Within r2SCAN+rVV10, a C atom (in C4H13AlNO; bonded to 3 H and N; one of 2 alike) of the adsorbed product of the step O-AlH2(NEtMe2)* + H2O → O-AlH(OH)(NEtMe2)* + H2 (earlier: AlH3(NEtMe2) binds at O-H and loses H as H2) on hydroxylated α-Al2O3(0001) surface with 15.3 bridging OH groups per nm² (adsorbate coverage of 0.73 per nm²) (remark: the product may have lower forms) is found to have a distance from C to its nearest bonded H neighbour of 1.09 Å, a maximum C–H bond length of 1.10 Å, a bond distance R(C–N) of 1.48 Å and a vertical distance above the highest heavy atom of the adsorbate-free surface of 2.8 Å.